tetragonal ZrPt4Au4 [I4/mmm] (shear strain of +2.25% between the [100] and [001] directions) was studied in EAM (force field), where its strain energy per atom equals 0.888 meV per atom and its shearing stress equals 0.751 GPa.
monoclinic silicon dioxide [P21/c] (ε_biax = -2.25% in the (100) plane, all other strains zero) was studied in DFT (PBEsol), where its strain energy per atom equals 1.570 meV per atom and its average in-plane stress (tensile positive) equals -0.844 GPa.
Within PET-OMat-S (machine-learned potential), FeCoPtNi [Pmmm] (+1.5% uniaxial strain along [010], other dimensions held) is found to have a strain energy per atom of 2.241 meV per atom and a uniaxial stress (+ tensile, − compressive) of 3.802 GPa.
Within MACE-MPA-0+D3(BJ) (machine-learned potential), β-GaSe [P63/mmc] (-1% uniaxial strain along [11-20]) is found to have a strain energy per atom of 0.643 meV per atom and a uniaxial stress (+ tensile, − compressive) of -0.844 GPa.
Within DFT (PBEsol), monoclinic KCN5O2 [Cc] ((001)-plane biaxial strain: -0.5%) is found to have a strain energy per atom of 0.148 meV per atom and an average in-plane stress (tensile positive) of -0.109 GPa.
La2Pt2CuAuZn4 [P-4m2] (+2.25% uniaxial strain along [110], other dimensions held) was studied in PET-OMAD-S (machine-learned potential) (remark: doubtful: it relaxed to a cell whose proportions differ from the given one's by over 8%), where its strain energy per atom equals 3.027 meV per atom and its uniaxial stress (+ tensile, − compressive) equals 2.212 GPa.
tetragonal SnPtS4 [P-4m2] (+3% [001] uniaxial strain, lateral dimensions fixed) was studied in DFT (PBEsol), where its strain energy per atom equals 3.963 meV per atom and its uniaxial stress (+ tensile, − compressive) equals 2.022 GPa.
Within r2SCAN+SOC, tetragonal AgInGa5 [P4/mmm] ((110)-plane biaxial strain: +1.2%) (remark: doubtful) is found to have a strain energy per atom of -1.148 meV per atom.